Within PET-OMAD-S (machine-learned potential), HfSnS$_4$ (Cmmm, no. 65) is found to have a formation enthalpy of -0.9 eV per atom.